Calculated properties

| compound | space group | case | functional | result |
|---|---|---|---|---|
| WPd8 | I4/mmm | +1.2% shear strain between [100] and [001] | EAM (force field) | energy difference ΔE with respect to the unstrained lattice 0.410 meV per atom; τ_shear 0.726 GPa |
| C4H7I2NSe2 | Cc, no. 9 | constrained to the C4H7I2NS2 lattice | DFT-r2SCAN | calculated direct band gap 2.450 eV |